cubic ordered CdTe0.75Se0.25 (space group P-43m, No. 215) was studied in r2SCAN+rVV10, where its shear modulus equals 14 GPa and its Young's modulus equals 37 GPa.

Within r2SCAN, tetragonal titanium manganese hydride (TiMnH4) (space group P4/mmm, No. 123) is found to have a largest atomic moment of 2.93 μB, a magnetisation of 0.00 T, a size of the spin polarisation at Fermi level of 0.00 % and a lead of parallel spins over the best other order of -90 meV per magnetic atom.

The (100) face of tetragonal copper gold tantalum telluride (CuAu2TaTe4) (space group P-42m, No. 111) was studied in r2SCAN, where its ionization energy equals 4.65 eV.

triclinic La8LuSc5Al2O24 (space group P-1, No. 2) was studied in DD-RSH-CAM with spin-orbit coupling, where its theoretical band gap equals 7.18 eV.